Computed values

rev-vdW-DF2//r²SCAN+rVV10 run on β-ZrF4(100) with one ZrF4 adunit, reaction Zr* + 4 F* + CO(g) → ZrF4(CO)(g) at the added Zr atom (originally bonded to 6 F), 1.54 nm² surface cell (remark: not checked against measurements) finished: ΔE_rxn per atom removed (overall reaction) = 1.07 eV
RPBE//r²SCAN+rVV10 run on HfO2(-111) (monoclinic, fluorinated surface, 18.3 F/nm²), reaction Hf* + 4 F* + 3 H2O(g) → Hf vacancy + HfF(OH)3(g) + 3 HF(g) at a top Hf atom (originally bonded to 6 F; already out on the surface, 6.3 Å from its lattice site), rebuilt surface structure, A_cell = 1.31 nm² (remark: r2SCAN+rVV10 missed its lab check on which materials etch; the surface has many rebuilt forms, and lower ones may exist; the surface is metastable, as it has a lower form) finished: ΔE_rxn per atom removed (overall reaction) = 2.62 eV
ωB97M-V//r²SCAN+rVV10 run on GaF3 (01-12) facet at its site of sixfold coordination, reaction Ga* + 3 F* + C2H6(g) → Ga vacancy + GaF2(C2H5)(g) + HF(g) at a top Ga atom (originally bonded to 6 F), 2.01 nm² surface cell (remark: r2SCAN+rVV10 missed its lab check on which materials etch) finished: ΔE_rxn per atom removed (overall reaction) = 4.92 eV
ωB97M-V//r²SCAN+rVV10 run on (100) crystal plane of beta-phase ZrF4, as a surface, reaction Zr* + 4 F* + 2 CF3COOH(g) → Zr vacancy + ZrF2(CF3COO)2(g) + 2 HF(g) at a top Zr atom (originally bonded to 6 F), 1.54 nm² surface cell (remark: r2SCAN+rVV10 missed its lab check on which materials etch) finished: ΔE_rxn per atom removed (overall reaction) = 3.90 eV
HSE06-D3(BJ)//r²SCAN+rVV10 run on ZnF2(110), reaction Zn* + 2 F* + 2 NMe3(g) → Zn vacancy + ZnF2(NMe3)2(g) at a top Zn atom (originally bonded to 5 F), 1.65 nm² cell (remark: not checked against measurements) finished: ΔE_rxn per atom removed (overall reaction) = 1.60 eV
RPBE//r²SCAN+rVV10 run on crystalline SnF4 (I4/mmm), etch reaction SnF4(s) + 3 Hacnac(g) → SnF(acnac)3(g) + 3 HF(g) (acnac = 4-iminopent-2-en-2-olate) (remark: only r2SCAN+rVV10 has a lab check's verdict) finished: ΔE_rxn per atom removed (overall reaction) = 1.24 eV
r²SCAN+rVV10 run on α-AlF3(01-12), 5c site, reaction Al* + 3 F* + 3 Hacnac(g) → Al vacancy + Al(acnac)3(g) + 3 HF(g) (acnac = 4-iminopent-2-en-2-olate) at a top Al atom (originally bonded to 5 F), 1.92 nm² surface cell (remark: this method missed its lab check on which materials etch) finished: ΔE_rxn per atom removed (overall reaction) = 5.27 eV
HSE06-D3(BJ)//r²SCAN+rVV10 run on CdF2(111), reaction Cd* + 2 F* + 2 HBr(g) → Cd vacancy + CdBr2(g) + 2 HF(g) at a top Cd atom (originally bonded to 7 F), 1.50 nm² cell (remark: r2SCAN+rVV10 missed its lab check on which materials etch) finished: ΔE_rxn per atom removed (overall reaction) = 1.84 eV